First-principles data

monoclinic Ta$_{2}$W$_{2}$Mo (C2/m)
functional: GGA-PBEsol
lowest optical phonon at the zone centre (negative if imaginary): 118.8 cm⁻¹

rhombohedral AgNaSn$_{2}$Cl$_{6}$ (R3)
functional: HSE
computed smallest direct gap: 4.458 eV